DFT results

Crystal; Case; Method; Remark; Result
perovskite BaTiO3 with 1 La and 1 K co-substituted on the Ba site in 8 formula units; most stable configuration found, fully relaxed, monoclinic Cm, pseudocubic a ≤ b ≤ c; PBEsol on r²SCAN+rVV10 geometries; not checked against measurements; "mean Born effective charge of Ba along a 2.79 e; mean Born effective charge of Ba along b 2.79 e; mean Born effective charge of Ba along c 2.80 e; mean Born effective charge of K along a 1.22 e; mean Born effective charge of K along b 1.22 e; mean Born effective charge of K along c 1.22 e"
Ba4Ti3O10 member of the Ruddlesden-Popper homologous series; strained film, (001) orientation, -2% biaxial strain, space group Fmm2, axes per the ideal Ruddlesden–Popper cell, a ≤ b; PBEsol on r²SCAN+rVV10 geometries; not checked against measurements; "mean Born effective charge of Ba along a 2.77 e; mean Born effective charge of Ba along b 2.77 e; mean Born effective charge of Ba along c 2.82 e; mean Born effective charge of Ti along a 7.11 e; mean Born effective charge of Ti along b 7.11 e; mean Born effective charge of Ti along c 5.84 e"
a (110) superlattice of perovskite BaTiO3 and BaZrO3; 3 and 1 cation planes in turn, stress-free, space group Pmm2, pseudocubic axes a ≤ b; PBEsol on r²SCAN+rVV10 geometries; not checked against measurements; "mean Born effective charge of Ba along a 2.74 e; mean Born effective charge of Ba along b 2.74 e; mean Born effective charge of Ba along c 2.86 e; mean Born effective charge of Ti along a 6.59 e; mean Born effective charge of Ti along b 6.59 e; mean Born effective charge of Ti along c 5.09 e"